Calculated properties

When thermal ALD of Ru on Ru(10-15) from Ru(PhEt)(chd), then O2, then H2 (doses: 10 Pa for 2 s then 100 Pa for 10 s then 100 Pa for 10 s, with 5 s purges, PhEt: ethylbenzene, chd: 1,3-cyclohexadiene) is calculated with a mean-field microkinetic model on rev-vdW-DF2 (worse than guessing on published processes) (remark: this model missed its lab check; every site acts as a step edge in the model; the precursor already loosens a ligand as it lands; the model has no sink for the precursor's carbon, so any that stays limits growth; rests on which adsorbates are assumed to crowd each other; the precursor may go on decomposing, so the real window may end far lower; the film may be impure; by-products leave only because the model's crowding weakens their binding), the ALD window lower temperature limit, 50–400 °C scan is 150 °C.